Within SevenNet-l3i5 (machine-learned potential), TiNiPt3 [Cm] is found to have an incompressibility of 219 GPa.
Within GGA-PBEsol, Ag2Pd3Pt3 [C2/m, no. 12] is found to have an incompressibility of 211 GPa.
Within GGA-PBEsol, Li2NaP2Y [P-3m1, no. 164] is found to have an incompressibility of 48 GPa.
Bi3Mn6SSe2 [C2/m, no. 12] was studied in GGA-PBEsol (remark: not the ground state), where its incompressibility equals 82 GPa.
Within GGA-PBEsol, AgAu3Sc2 [P4mm, no. 99] is found to have an incompressibility of 129 GPa.
In3Ga2AlN6 [P3m1] was studied in PET-MAD-S 1.6 (machine-learned potential), where its incompressibility equals 164 GPa.
H5NCl2 [Imm2] was studied in PET-OMat-S+D3(BJ) (machine-learned potential), where its incompressibility equals 15 GPa.
Within HSE, GeMn2Rh [P4/mmm, no. 123] is found to have an incompressibility of 116 GPa.